Simulation summary

Calculations on the reaction O-H* + BH3 → O-BH2* + H2 (first ligand exchange) on α-cristobalite SiO2(101) with a single-silanol surface concentration of 4.9 × 10¹⁴ cm⁻² (1.63 nm² supercell) with transition-state theory on rev-vdW-DF2//r2SCAN+rVV10 (remark: r2SCAN+rVV10 missed its lab check on barriers) yield a log10 of the rate constant of crossing the barrier in s⁻¹ (from the adsorbed state, 300 °C) of 5.5 and a log10 of the rate constant of crossing the barrier in s⁻¹ (from the adsorbed state, 400 °C) of 6.4.
Calculations on the reaction O-H* + P(NMe2)3 → O-P(NMe2)2* + HNMe2 (first ligand exchange) on hydroxylated α-Al2O3(0001), with 15.3 bridging OH per nm² (1.37 nm² cell) with transition-state theory on r2SCAN+rVV10 (remark: this method missed its lab check on barriers; a lower path may exist) yield a log10 of the rate constant of crossing the barrier in s⁻¹ (from the adsorbed state, 100 °C) of -18.1, a log10 of the rate constant of crossing the barrier in s⁻¹ (from the adsorbed state, 200 °C) of -11.7, a log10 of the rate constant of crossing the barrier in s⁻¹ (from the adsorbed state, 300 °C) of -7.5 and a log10 of the rate constant of crossing the barrier in s⁻¹ (from the adsorbed state, 400 °C) of -4.6.